DFT results

Q: What does TASK give for H_i near the a-Al2O3/a-SiO2 interface (4.7 Å into the amorphous SiO2 from interface 1, bonded to 1 O at charge +1, bonded to 1 Si at charge -1) (remark: one site in one model; a metastable level in HSE06; includes a wider rearrangement of the stack; the H stays a proton, with its electrons on the stack's own atoms; not converged with the cell's size; the same calculation in HSE06 missed its lab check)?
A: The E_t − E_v (+1/0), a-Al2O3 is 3.95 eV.